{"formula": "SiClF/HfSi(210) (Si termination, lattice parameters b < c < a)", "xc": "optB88-vdW//rev-vdW-DF2", "remark": "the same calculation in rev-vdW-DF2 missed its lab check", "formation energy ΔEf with respect to gaseous HF, SiH4, HCl and H2 [eV]": -2.97}
{"formula": "CCHCHC adsorbed on the Al/Ru-terminated RuAl(110) surface", "xc": "r2SCAN+rVV10//rev-vdW-DF2", "remark": "the same calculation in rev-vdW-DF2 missed its lab check; the slab's lower magnetic state isn't used", "ΔE_form (ref. CH4(g) and H2(g)) [eV]": 4.67}
{"formula": "atomic N on Me-amd-precovered (2.5 nm⁻²) Rh(111)", "case": "1.57 nm² cell, Me-amd: N,N'-dimethylacetamidinate", "xc": "r2SCAN+rVV10//rev-vdW-DF2", "remark": "the same calculation in rev-vdW-DF2 missed its lab check on clean surfaces; the slab's lower magnetic state isn't used", "ΔE_form (ref. NH3(g) and H2(g)) [eV]": 0.34}
{"formula": "CH3C(C)NH on Pt(111)", "xc": "optB88-vdW//rev-vdW-DF2", "remark": "the same calculation in rev-vdW-DF2 missed its lab check", "formation energy E_f with respect to gaseous CH4, NH3 and H2 [eV]": 2.95}
{"formula": "CH2C(C)NH2 adsorbed on the Co/Si-terminated CoSi2(110) surface", "xc": "optB88-vdW//rev-vdW-DF2", "remark": "the same calculation in rev-vdW-DF2 missed its lab check", "formation energy E_f with respect to gaseous CH4, NH3 and H2 [eV]": 3.44}
{"formula": "interstitial H near the interfaces of the ZrO2/SiO2/Si(001) structure", "case": "1.0 Å into the amorphous ZrO2 from interface 3, the second interface of SiO2 with ZrO2, bonded to 1 O at charge +1, bonded to 2 Zr at charge -1, Fermi level at the VBM of Si, against H2 molecules", "xc": "r²SCAN", "remark": "one site in one model; the H stays a proton, with its electrons on the stack's own atoms; not checked against measurements", "formation energy of the 0 charge state [eV]": 1.77}
{"formula": "MeCp-precovered Ru(0001) (1.9 ligands/nm²) with adsorbed C2H5", "case": "surface cell area 1.59 nm²", "xc": "r2SCAN+rVV10//rev-vdW-DF2", "remark": "the same calculation in rev-vdW-DF2 missed its lab check on clean surfaces", "ΔE_form (ref. CH4(g) and H2(g)) [eV]": 0.92}
{"formula": "Mo(110) precovered with 10.7 O/nm², with cyclo[C(CC)CHCHCHCH] adsorbed", "case": "surface cell area 1.12 nm²", "xc": "r2SCAN+rVV10//rev-vdW-DF2", "remark": "the same calculation in rev-vdW-DF2 missed its lab check on clean surfaces; the layer rearranges into a higher form than its reference, and a lower one may exist; the layer has a lower arrangement that the search missed", "ΔE_form (ref. CH4(g) and H2(g)) [eV]": 9.10, "ΔE_ads relative to the clean surface (positive = weaker adsorption) [eV]": 2.53}
{"formula": "V_Si near the SiO2/4H-SiC(1-100) interface", "case": "3.8 Å into the 4H-SiC from interface 2, at a site bonded to 4 C, Fermi level at the VBM of 4H-SiC, against Si", "xc": "r²SCAN", "remark": "one site in one model; not checked against measurements", "formation energy of the -1 charge state [eV]": 8.62, "formation energy of the -2 charge state [eV]": 10.63, "formation energy of the -3 charge state [eV]": 13.14, "formation energy of the -4 charge state [eV]": 16.10}
{"formula": "H* on Al/Ni-terminated NiAl(110) bearing 8.5 H* per nm²", "case": "surface cell area 1.64 nm²", "xc": "RPBE//rev-vdW-DF2", "remark": "the same calculation in rev-vdW-DF2 missed its lab check on clean surfaces", "formation energy with H2(g) as the reference state [eV]": 0.15}
{"formula": "interstitial H near the interface of amorphous ZrO2 on amorphous Al2O3", "case": "1.4 Å into the amorphous Al2O3 from interface 2, bonded to 1 O at charge +1, bonded to 1 Zr at charge -1, Fermi level at the VBM of amorphous ZrO2, against H2 molecules", "xc": "r²SCAN", "remark": "one site in one model; the H stays a proton, with its electrons on the stack's own atoms; not checked against measurements", "formation energy of the 0 charge state [eV]": 1.46}
{"formula": "V_Ga near the interface of HfO2 with the (0001) face of GaN", "case": "0.9 Å into the GaN from interface 1, the Ga face, (0001), of GaN against HfO2, at a site bonded to 3 N + 1 O, Fermi level at the VBM of GaN, against α-Ga", "xc": "HSE06", "remark": "one site in one model; a hybrid's energy for a metal is a doubtful reference; not checked against measurements", "formation energy of the -1 charge state [eV]": 8.42, "formation energy of the -2 charge state [eV]": 10.06, "formation energy of the -3 charge state [eV]": 12.13}
{"formula": "V_Si near the SiO2/Si0.5Ge0.5(001) interface (Si0.5Ge0.5 strain-relaxed)", "case": "1.8 Å into the Si0.5Ge0.5 from interface 2, at a site bonded to 1 Ge + 1 O + 2 Si, Fermi level at the VBM of Si0.5Ge0.5, against Si", "xc": "HSE06", "remark": "one site in one model; not converged with the cell's size; not checked against measurements", "formation energy of the 0 charge state [eV]": 2.76, "formation energy of the -1 charge state [eV]": 3.01}
{"formula": "SiH3SiH2 on Ir(111) + 2.5 Me-amd/nm² precoverage", "case": "1.61 nm² cell, Me-amd: N,N'-dimethylacetamidinate", "xc": "r2SCAN+rVV10//rev-vdW-DF2", "remark": "the same calculation in rev-vdW-DF2 missed its lab check on clean surfaces; a bond is so stretched that an adsorbate may be little more than its pieces", "ΔE_form (ref. SiH4(g) and H2(g)) [eV]": -2.26}
{"formula": "As at the Ga site near the In0.5Ga0.5As(110) interface with Al2O3 on top", "case": "0.9 Å into the In0.5Ga0.5As from interface 2, the lower (110) face of In0.5Ga0.5As against Al2O3, at a site bonded to 3 As + 1 O, Fermi level at the VBM of In0.5Ga0.5As, against grey As and α-Ga", "xc": "HISS", "remark": "one site in one model; a hybrid's energy for a metal is a doubtful reference; not checked against measurements", "formation energy of the 0 charge state [eV]": 1.21}
{"formula": "P on Si's site near the interface of SiO2 on Si(001) (model 3)", "case": "1.5 Å into the amorphous SiO2 from interface 2, at a site bonded to 4 O, Fermi level at the VBM of Si, against black P and Si", "xc": "HSE06", "remark": "one site in one model; includes a wider rearrangement of the stack; not converged with the cell's size; not checked against measurements", "formation energy of the -1 charge state [eV]": 5.76}
{"formula": "Al on Ga's site near the interface of amorphous Al2O3 on amorphous InGaZnO4", "case": "4.0 Å into the amorphous InGaZnO4 from interface 1, at a site bonded to 4 O, Fermi level at the VBM of amorphous InGaZnO4, against fcc Al and α-Ga", "xc": "r²SCAN", "remark": "one site in one model; not checked against measurements", "formation energy of the 0 charge state [eV]": -2.83}
{"formula": "O vacancy near the interface of SiO2 on Si3N4 (model 2)", "case": "distance to interface 1 = 2.2 Å, in a-SiO2, Si coordination number 2, EF − E_VBM(a-Si3N4) = 0, μ from the O2 molecule", "xc": "HISS", "remark": "one site in one model; not checked against measurements", "formation energy of the +2 charge state [eV]": 5.01, "formation energy of the +1 charge state [eV]": 5.91, "formation energy of the 0 charge state [eV]": 6.43, "formation energy of the -1 charge state [eV]": 11.16}
{"formula": "CH2C(CH2)NH adsorbed on Al/Cu-terminated η2-CuAl(001) (axes b < c < a)", "xc": "RPBE//rev-vdW-DF2", "remark": "the same calculation in rev-vdW-DF2 missed its lab check", "formation energy E_f with respect to gaseous CH4, NH3 and H2 [eV]": 2.85}
{"formula": "H_i defect near the interface of the h-BN/monolayer WSe2 heterostack", "case": "0.5 Å into the monolayer WSe2 from interface 2, bonded to 1 N at charge +1, bonded to 1 B at charge -1, Fermi level at the VBM of monolayer WSe2, against H2 molecules", "xc": "HSE06+D3(BJ)", "remark": "one site in one model; not converged with the cell's size; not checked against measurements", "formation energy of the -1 charge state [eV]": 2.94}
{"formula": "adsorbed SiH3SiHSiH3 on the silicon-terminated (110) surface of Mo3Si already bearing 3.0 CO per square nanometer", "case": "surface cell area 1.35 nm²", "xc": "optB88-vdW//rev-vdW-DF2", "remark": "the same calculation in rev-vdW-DF2 missed its lab check on clean surfaces; an adsorbate has partly split", "ΔE_form (ref. SiH4(g) and H2(g)) [eV]": -1.87, "ΔE_ads relative to the clean surface (positive = weaker adsorption) [eV]": -0.03}
{"formula": "SiH3SiH2SiH2 adsorbed on Co/Si-terminated CoSi(100) precovered with 3.2 Me-amd per nm²", "case": "1.56 nm² cell, Me-amd: N,N'-dimethylacetamidinate", "xc": "rev-vdW-DF2", "remark": "this method missed its lab check on clean surfaces; the layer has a lower arrangement that the search missed", "ΔE_form (ref. SiH4(g) and H2(g)) [eV]": -0.68}
{"formula": "O vacancy close to the o-Hf0.5Zr0.5O2(100)/a-Al2O3 heterointerface", "case": "2.1 Å into the orthorhombic Hf0.5Zr0.5O2 from interface 1, at a site bonded to 2 Hf + 1 Zr, Fermi level at the VBM of orthorhombic Hf0.5Zr0.5O2, against O2 molecules", "xc": "HISS", "remark": "one site in one model; not checked against measurements", "formation energy of the +2 charge state [eV]": -3.17, "formation energy of the +1 charge state [eV]": 1.55, "formation energy of the 0 charge state [eV]": 6.67, "formation energy of the -1 charge state [eV]": 12.95, "formation energy of the -2 charge state [eV]": 18.91}
{"formula": "near-interfacial As vacancy in the HfO2/GaAs(001) heterostructure (Ga-terminated substrate)", "case": "7.6 Å into the GaAs from interface 1, the upper cation-terminated (001) face of GaAs against HfO2, at a site bonded to 4 Ga, Fermi level at the VBM of GaAs, against grey As", "xc": "HSE06", "remark": "one site in one model; the defect moves or rebonds away from this site; not checked against measurements", "formation energy of the -3 charge state [eV]": 6.40}